DFT results

Crystal & Space group & System & Theory & Outward relaxation of surface Mg atoms relative to the slab center [Å] \\
\hline
MgAl2Si2(10-10) surface & P-3m1 & terminated by a half layer of Mg, with AlSi beneath & r²SCAN & -0.51 \\